Calculated properties

Crystal  System  Theory  Substitution energy [eV]
chalcopyrite CuBS2  As_B, substitution level 1/10  r2SCAN+D3(BJ)  3.03